First-principles data

## ZrNI (P21/c)
r2SCAN+rVV10 results
calculated Eg: 1.94 eV

## NeVOF₂ (P4mm)
r2SCAN+rVV10 results
enthalpy of formation: -2.40 eV per atom

## Y2CH2 (P-3m1)
r²SCAN results
magnetic moment per atom: 0.00 Bohr magnetons per atom

## CsKAgSb (Pbcm)
r2SCAN+rVV10 results
V/N: 36.9 Å3/atom

## LaRh₂Ga₂ (P4/nmm)
r2SCAN+rVV10 results
V/N: 18.6 Å3/atom

## RbSbSe₂ (C2/c)
r2SCAN+rVV10 results
magnetic moment per atom: 0.00 Bohr magnetons per atom

## ZnMoTeO₆ (P2₁2₁2)
HSE06 results
calculated direct gap Eg^dir: 4.29 eV

## kanonaite (MnAlSiO₅)
r2SCAN+U results
crystallographic density Dx: 3.43 g cm⁻³
energy above the lowest-energy combination of other phases: -10 meV/atom

## NdCoGa (Pnma)
PBE results
shear modulus of elasticity: 37.6 GPa
E-modulus: 98 GPa

## Nb2RuIrGe2 (Pmc21)
r²SCAN results
magnetic moment per atom: 0.00 Bohr magnetons per atom

## Rb₂MgCdBr₆ (P4/m)
r²SCAN results
enthalpy of formation: -1.63 eV per atom

## As2O3 (Cc)
r2SCAN+rVV10 results
magnetic moment per atom: 0.00 Bohr magnetons per atom

## Li3EuAg2 (P6/mmm)
r²SCAN results
magnetic moment per atom: 1.25 Bohr magnetons per atom

## sodium lutetium sulfide (R3̄m)
r²SCAN results
crystallographic density Dx: 5.04 g cm⁻³
energy above the lowest-energy combination of other phases: -175 meV/atom
crystal binding energy relative to isolated atoms: 4.93 eV per atom

## Li₂Mn₂BiAs (P4/nmm)
r2SCAN+rVV10 results
calculated Eg: 0.56 eV

## Rb2CrTe2 (Ibam)
r²SCAN results
V/N: 40.0 Å3/atom

## Co₇Ge (Im3̄m), compare: mixture
LDA against the same mixture results
E(compound) − E(competing-phase mixture) in DFT-LDA: 125 meV/atom

## Cr2O4(IO3) (P1)
r2SCAN+rVV10 results
maximum magnetic moment on an individual atom: 2.23 Bohr magnetons
magnetization: 0.00 T
energy change from FM to the most stable non-FM ordering: -8.6 meV per magnetic atom

## Co₃Sc₂F₁₅ (P2/m)
r2SCAN+U results
maximum magnetic moment on an individual atom: 3.14 Bohr magnetons
magnetization: 0.00 T
energy change from FM to the most stable non-FM ordering: -106 meV per magnetic atom

## glaserite-type Rb₃YV₂O₈
r²SCAN results
enthalpy of formation: -2.80 eV per atom

## K₃Ni₂PdF₉ (P4/mmm)
HSE06 results
HSE06 band gap: 3.40 eV

## Na2NiCrF7 (Imma)
r2SCAN+U results
crystallographic density Dx: 3.55 g cm⁻³
energy above the lowest-energy combination of other phases: 2 meV/atom

## YInS₂ (R3̄m)
HSE06 results
calculated direct gap Eg^dir: 2.62 eV

## CaRh₂SiB (Cmcm)
r²SCAN results
V/N: 15.6 Å3/atom